| Compound | Space group | System | Functional | Remark | Result |
|---|---|---|---|---|---|
| ILi2O6Y | #148 | at 8 GPa | r2SCAN meta-GGA | - | average volume per atom 10.9 Å3/atom |
| vanadium tungsten niobium carbide (VWNbC3) | #44 | - | HSE06 hybrid DFT | doubtful: it includes the strain energy of another functional's geometry | formation energy -0.31 eV per atom |